Calculated properties

Task: estimate the r²SCAN result for an O atom (bonded to 1 In and 2 Ga; 3.08 Å from the defect) at an O vacancy (charge 0; the missing O was bonded to 1 Ga and 2 Zn; nearest metals Ga at 1.4 Å, Zn at 1.8 Å, Zn at 1.9 Å, Ga at 2.9 Å and Ga at 3.0 Å) in amorphous InGaZnO<sub>4</sub> cooled from the melt at 3 K/ps (remark: not checked against measurements; a learned potential made the glass; with the core hole its sign may differ).
Answer: initial-state ΔBE(O 1s) vs. the O mean in the defect-free film 0.31 eV and initial-state contribution to the O 1s binding energy shift, referenced to the same atom with no defect present 0.03 eV

Q: What does r²SCAN give for an O atom (bonded to 4 In; 2.90 Å from the defect) at interstitial H (charge -1; as H on metal; nearest metals In at 1.9 Å, In at 1.9 Å, In at 2.8 Å, Zn at 3.0 Å and Zn at 3.2 Å) in amorphous 5:1:6 indium-gallium-zinc oxide (remark: not checked against measurements; a learned potential made the glass; usually not the lowest form at this charge; without the cell's charged background, about 0.2 eV higher per unit of positive charge; with the core hole its sign may differ)?
A: The initial-state ΔBE(O 1s) vs. the O mean in the defect-free film is 0.17 eV and the initial-state contribution to the O 1s binding energy shift, referenced to the same atom with no defect present is 0.09 eV.

Task: estimate the r²SCAN result for an O atom (neighbours In at 2.17 Å (which has 6 O), In at 2.18 Å (5 O), In at 2.19 Å (5 O), In at 2.24 Å (6 O)) in amorphous 2:1:1 indium-gallium-zinc oxide (quenched sample no. 3, free of defects) (remark: not checked against measurements; a learned potential made the glass).
Answer: initial-state ΔBE(O 1s) vs. the O mean in the defect-free film -0.40 eV

Q: What does r²SCAN give for an O atom (neighbours Zn at 1.90 Å (which has 4 O), Zn at 2.01 Å (5 O), In at 2.10 Å (5 O)) in amorphous In-Zn oxide (In:Zn = 1:2) (defect-free, quenched sample 1) (remark: not checked against measurements; a learned potential made the glass)?
A: The initial-state ΔBE(O 1s) vs. the O mean in the defect-free film is -0.40 eV.

Q: What does r²SCAN give for an O atom (bonded to 2 In, 1 Ga and 1 Zn; to 1 In, 1 Ga and 2 Zn without the defect; 3.22 Å from the defect) at interstitial H (charge +1; as a hydroxyl; nearest metals In at 2.5 Å, In at 2.7 Å, In at 2.7 Å, In at 2.7 Å and Zn at 2.7 Å) in amorphous 2:2:1 indium-gallium-zinc oxide (remark: not checked against measurements; a learned potential made the glass; includes a lasting rearrangement of the glass; without the cell's charged background, about 0.2 eV higher per unit of positive charge; with the core hole its sign may differ)?
A: The initial-state ΔBE(O 1s) vs. the O mean in the defect-free film is -0.51 eV and the initial-state contribution to the O 1s binding energy shift, referenced to the same atom with no defect present is -0.39 eV.

Q: What does r²SCAN give for an O atom (bonded to 3 In; 3.83 Å from the defect) at interstitial H (charge -1; as H on metal; nearest metals In at 1.8 Å, In at 2.0 Å, Ga at 2.4 Å, In at 2.9 Å and In at 3.5 Å) in amorphous In-Ga oxide (In:Ga = 3:1) (remark: not checked against measurements; a learned potential made the glass; usually not the lowest form at this charge; includes a lasting rearrangement of the glass; without the cell's charged background, about 0.2 eV higher per unit of positive charge; with the core hole its sign may differ)?
A: The initial-state ΔBE(O 1s) vs. the O mean in the defect-free film is -0.53 eV and the initial-state contribution to the O 1s binding energy shift, referenced to the same atom with no defect present is 0.13 eV.

Q: What does r²SCAN give for an O atom (bonded to 1 In, 1 Ga and 2 Zn; 3.72 Å from the defect) at an O vacancy holding one H (charge +1; as H on metal; the missing O was bonded to 1 In, 2 Ga and 1 Zn; nearest metals Ga at 2.0 Å, Ga at 2.2 Å, Zn at 2.2 Å, In at 2.6 Å and Ga at 2.9 Å) in amorphous 2:3:1 indium-gallium-zinc oxide (remark: not checked against measurements; a learned potential made the glass; includes a lasting rearrangement of the glass; without the cell's charged background, about 0.2 eV higher per unit of positive charge; with the core hole its sign may differ)?
A: The initial-state ΔBE(O 1s) vs. the O mean in the defect-free film is 0.92 eV and the initial-state contribution to the O 1s binding energy shift, referenced to the same atom with no defect present is 0.88 eV.

Task: estimate the r²SCAN result for an O atom (bonded to 2 In and 1 Ga; 2.64 Å from the defect) at an O vacancy holding two H (charge +2; as one H on metal and a hydroxyl; the missing O was bonded to 4 In; nearest metals In at 2.1 Å, In at 2.3 Å, In at 2.6 Å, In at 2.6 Å and In at 3.3 Å) in amorphous 4:2:3 indium-gallium-zinc oxide (remark: not checked against measurements; a learned potential made the glass; without the cell's charged background, about 0.2 eV higher per unit of positive charge; with the core hole its sign may differ).
Answer: initial-state ΔBE(O 1s) vs. the O mean in the defect-free film -0.25 eV and initial-state contribution to the O 1s binding energy shift, referenced to the same atom with no defect present 0.06 eV

Task: estimate the r²SCAN result for an O atom (bonded to 4 In; 3.03 Å from the defect) at an O vacancy (charge +2; the missing O was bonded to 3 In; nearest metals In at 2.4 Å, In at 2.6 Å, In at 2.8 Å, In at 3.8 Å and In at 3.9 Å) in amorphous In<sub>2</sub>O<sub>3</sub> (remark: not checked against measurements; a learned potential made the glass; without the cell's charged background, about 0.2 eV higher per unit of positive charge; with the core hole its sign may differ).
Answer: initial-state ΔBE(O 1s) vs. the O mean in the defect-free film 0.66 eV and initial-state contribution to the O 1s binding energy shift, referenced to the same atom with no defect present 0.41 eV

Task: estimate the r²SCAN result for an O atom (bonded to 1 In, 1 Ga and 1 Zn; 2.95 Å from the defect) at an O vacancy holding one H (charge -1; as H on metal; the missing O was bonded to 2 In and 1 Ga; nearest metals Ga at 1.8 Å, In at 1.8 Å, In at 2.0 Å, Ga at 3.2 Å and Ga at 3.2 Å) in amorphous In-Ga-Zn oxide (In:Ga:Zn = 1:3:2) (remark: not checked against measurements; a learned potential made the glass; it may ionize in a larger cell; metals trap two of the electrons, and in HSE06 such forms are almost never as stable as charge +1; without the cell's charged background, about 0.2 eV higher per unit of positive charge; with the core hole its sign may differ).
Answer: initial-state ΔBE(O 1s) vs. the O mean in the defect-free film -0.24 eV and initial-state contribution to the O 1s binding energy shift, referenced to the same atom with no defect present 0.12 eV

Task: estimate the r²SCAN result for an O atom (bonded to 2 In, 1 Ga and 1 Zn; to 3 In and 1 Ga without the defect; 2.42 Å from the defect) at an O vacancy (charge +2; the missing O was bonded to 2 In and 2 Ga; nearest metals Ga at 2.2 Å, In at 2.3 Å, In at 2.5 Å, Ga at 2.8 Å and Zn at 3.3 Å) in amorphous 4:1:1 indium-gallium-zinc oxide (remark: not checked against measurements; a learned potential made the glass; includes a lasting rearrangement of the glass; without the cell's charged background, about 0.2 eV higher per unit of positive charge; with the core hole its sign may differ).
Answer: initial-state ΔBE(O 1s) vs. the O mean in the defect-free film 0.55 eV and initial-state contribution to the O 1s binding energy shift, referenced to the same atom with no defect present 0.68 eV

Q: What does r²SCAN give for an O atom (bonded to 1 In and 3 Ga; 2.65 Å from the defect) at an O vacancy holding one H (charge +1; as H on metal; the missing O was bonded to 3 Ga; nearest metals Ga at 1.9 Å, Ga at 2.1 Å, Ga at 2.3 Å, In at 3.0 Å and Ga at 3.4 Å) in amorphous In-Ga oxide (In:Ga = 1:5) (remark: not checked against measurements; a learned potential made the glass; without the cell's charged background, about 0.2 eV higher per unit of positive charge; with the core hole its sign may differ)?
A: The initial-state ΔBE(O 1s) vs. the O mean in the defect-free film is 0.28 eV and the initial-state contribution to the O 1s binding energy shift, referenced to the same atom with no defect present is 0.10 eV.

Q: What does r²SCAN give for an O atom (bonded to 1 In, 1 Ga and 1 Zn; to 1 In, 1 Ga and 2 Zn without the defect; 3.40 Å from the defect) at an O vacancy holding one H (charge -1; as H on metal; the missing O was bonded to 1 In and 2 Ga; nearest metals In at 1.6 Å, Ga at 1.7 Å, Ga at 2.0 Å, Zn at 3.4 Å and In at 3.8 Å) in amorphous 1:2:1 indium-gallium-zinc oxide (remark: not checked against measurements; a learned potential made the glass; metals trap two of the electrons, and in HSE06 such forms are almost never as stable as charge +1; without the cell's charged background, about 0.2 eV higher per unit of positive charge; with the core hole its sign may differ)?
A: The initial-state ΔBE(O 1s) vs. the O mean in the defect-free film is -0.47 eV and the initial-state contribution to the O 1s binding energy shift, referenced to the same atom with no defect present is -0.22 eV.

Task: estimate the r²SCAN result for an O atom (bonded to 1 Ga and 2 Zn; to 1 Ga and 3 Zn without the defect; 3.70 Å from the defect) at an O vacancy (charge +2; the missing O was bonded to 1 Ga and 2 Zn; nearest metals Zn at 2.0 Å, Ga at 2.0 Å, Zn at 2.5 Å, Zn at 3.2 Å and Ga at 3.2 Å) in amorphous Ga-Zn-O with Ga:Zn = 1:5 (remark: not checked against measurements; a learned potential made the glass; without the cell's charged background, about 0.2 eV higher per unit of positive charge; with the core hole its sign may differ).
Answer: initial-state ΔBE(O 1s) vs. the O mean in the defect-free film 0.21 eV and initial-state contribution to the O 1s binding energy shift, referenced to the same atom with no defect present -0.17 eV

Q: What does r²SCAN give for an O atom (bonded to 2 Ga and 1 Zn; 3.10 Å from the defect) at interstitial H (charge +1; as a hydroxyl; nearest metals Zn at 2.3 Å, Ga at 2.4 Å, Zn at 2.6 Å, Zn at 2.8 Å and Ga at 3.1 Å) in amorphous Ga-Zn-O with Ga:Zn = 2:1 (remark: not checked against measurements; a learned potential made the glass; without the cell's charged background, about 0.2 eV higher per unit of positive charge; with the core hole its sign may differ)?
A: The initial-state ΔBE(O 1s) vs. the O mean in the defect-free film is 0.07 eV and the initial-state contribution to the O 1s binding energy shift, referenced to the same atom with no defect present is 0.07 eV.

Q: What does r²SCAN give for an O atom (bonded to 2 In and 1 Ga; 2.77 Å from the defect) at interstitial H (charge -1; as H on metal; nearest metals In at 1.8 Å, In at 2.2 Å, Ga at 2.3 Å, In at 2.6 Å and Ga at 3.5 Å) in amorphous In-Ga-O with In:Ga = 2:1 (remark: not checked against measurements; a learned potential made the glass; usually not the lowest form at this charge; without the cell's charged background, about 0.2 eV higher per unit of positive charge; with the core hole its sign may differ)?
A: The initial-state ΔBE(O 1s) vs. the O mean in the defect-free film is -0.28 eV and the initial-state contribution to the O 1s binding energy shift, referenced to the same atom with no defect present is 0.15 eV.

Task: estimate the r²SCAN result for an O atom (bonded to 3 Ga; 1.55 Å from the defect) at an O vacancy (charge 0; the missing O was bonded to 1 In and 2 Ga; nearest metals Ga at 1.6 Å, Ga at 1.8 Å, In at 2.2 Å, Ga at 3.2 Å and Ga at 3.5 Å) in amorphous In-Ga-O with In:Ga = 1:2 (remark: not checked against measurements; a learned potential made the glass; with the core hole its sign may differ).
Answer: initial-state ΔBE(O 1s) vs. the O mean in the defect-free film 0.50 eV and initial-state contribution to the O 1s binding energy shift, referenced to the same atom with no defect present 0.10 eV

Task: estimate the r²SCAN result for an O atom (bonded to 3 In and 1 Zn; 2.99 Å from the defect) at an O vacancy holding one H (charge -1; as H on metal; the missing O was bonded to 2 In and 1 Ga; nearest metals In at 2.0 Å, In at 2.3 Å, Ga at 2.4 Å, Ga at 3.0 Å and Zn at 3.5 Å) in amorphous 3:1:2 indium-gallium-zinc oxide (remark: not checked against measurements; a learned potential made the glass; metals trap two of the electrons, and in HSE06 such forms are almost never as stable as charge +1; without the cell's charged background, about 0.2 eV higher per unit of positive charge; with the core hole its sign may differ).
Answer: initial-state ΔBE(O 1s) vs. the O mean in the defect-free film 0.00 eV and initial-state contribution to the O 1s binding energy shift, referenced to the same atom with no defect present -0.09 eV

Task: estimate the r²SCAN result for an O atom (of a hydroxyl; neighbours In at 2.10 Å (which has 5 O), In at 2.23 Å (5 O), In at 2.30 Å (5 O); H at 0.974 Å; 0.97 Å from the defect) at interstitial H (charge -1; as a hydroxyl; nearest metals In at 2.4 Å, In at 2.7 Å, In at 2.7 Å, In at 2.7 Å and In at 2.8 Å) in amorphous In-Zn-O with In:Zn = 5:1 (remark: not checked against measurements; a learned potential made the glass; it may ionize in a larger cell; metals trap two of the electrons, and in HSE06 such forms are almost never as stable as charge +1; without the cell's charged background, about 0.2 eV higher per unit of positive charge; with the core hole its sign may differ).
Answer: initial-state ΔBE(O 1s) vs. the O mean in the defect-free film 0.65 eV and initial-state contribution to the O 1s binding energy shift, referenced to the same atom with no defect present 0.60 eV

Task: estimate the r²SCAN result for an O atom (bonded to 2 In and 2 Zn; 2.78 Å from the defect) at an O vacancy (charge 0; the missing O was bonded to 1 In and 3 Zn; nearest metals Zn at 1.5 Å, Zn at 1.6 Å, In at 2.0 Å, Zn at 3.1 Å and Ga at 3.6 Å) in amorphous In-Ga-Zn oxide (In:Ga:Zn = 2:1:2) (remark: not checked against measurements; a learned potential made the glass; with the core hole its sign may differ).
Answer: initial-state ΔBE(O 1s) vs. the O mean in the defect-free film 0.17 eV and initial-state contribution to the O 1s binding energy shift, referenced to the same atom with no defect present -0.02 eV

Task: estimate the r²SCAN result for an O atom (bonded to 4 In; 4.00 Å from the defect) at interstitial H (charge -1; as H on metal; nearest metals In at 2.0 Å, In at 2.0 Å, In at 2.5 Å, In at 3.0 Å and Zn at 3.1 Å) in amorphous 10:1:1 indium-gallium-zinc oxide (remark: not checked against measurements; a learned potential made the glass; usually not the lowest form at this charge; without the cell's charged background, about 0.2 eV higher per unit of positive charge; with the core hole its sign may differ).
Answer: initial-state ΔBE(O 1s) vs. the O mean in the defect-free film -0.32 eV and initial-state contribution to the O 1s binding energy shift, referenced to the same atom with no defect present -0.01 eV

Task: estimate the r²SCAN result for an O atom (bonded to 2 In and 1 Zn; 2.87 Å from the defect) at interstitial H (charge -1; as a hydroxyl; nearest metals Ga at 2.5 Å, In at 2.7 Å, Ga at 2.8 Å, In at 3.0 Å and Zn at 3.1 Å) in amorphous 1:1:2 indium-gallium-zinc oxide (remark: not checked against measurements; a learned potential made the glass; the structure isn't a minimum in HSE06; metals trap two of the electrons, and in HSE06 such forms are almost never as stable as charge +1; includes a lasting rearrangement of the glass; without the cell's charged background, about 0.2 eV higher per unit of positive charge; with the core hole its sign may differ).
Answer: initial-state ΔBE(O 1s) vs. the O mean in the defect-free film -0.10 eV and initial-state contribution to the O 1s binding energy shift, referenced to the same atom with no defect present 0.38 eV

Q: What does r²SCAN give for an O atom (bonded to 1 In and 3 Zn; 2.90 Å from the defect) at an O vacancy (charge +2; the missing O was bonded to 1 In and 2 Zn; nearest metals In at 2.3 Å, Zn at 2.6 Å, Zn at 2.9 Å, Zn at 2.9 Å and Zn at 3.1 Å) in amorphous 1:3:6 indium-gallium-zinc oxide (remark: not checked against measurements; a learned potential made the glass; without the cell's charged background, about 0.2 eV higher per unit of positive charge; with the core hole its sign may differ)?
A: The initial-state ΔBE(O 1s) vs. the O mean in the defect-free film is 0.42 eV and the initial-state contribution to the O 1s binding energy shift, referenced to the same atom with no defect present is 0.12 eV.

Task: estimate the r²SCAN result for an O atom (bonded to 4 Zn; 3.75 Å from the defect) at an O vacancy holding two H (charge +2; as one H on metal and a hydroxyl; the missing O was bonded to 1 In and 3 Zn; nearest metals Zn at 1.9 Å, Zn at 1.9 Å, In at 2.4 Å, Zn at 2.5 Å and Zn at 3.0 Å) in amorphous In-Zn oxide (In:Zn = 1:3) (remark: not checked against measurements; a learned potential made the glass; without the cell's charged background, about 0.2 eV higher per unit of positive charge; with the core hole its sign may differ).
Answer: initial-state ΔBE(O 1s) vs. the O mean in the defect-free film 0.09 eV and initial-state contribution to the O 1s binding energy shift, referenced to the same atom with no defect present -0.01 eV